{"compound": "Sr2TiSnO6", "space_group": "#87", "method": "PBEsol+U", "remark": "doubtful: the cell and its end members may not have kept one structure", "formation energy referenced to the I4/mcm phases of SrTiO3 and SrSnO3 [meV atom⁻¹]": 3.111}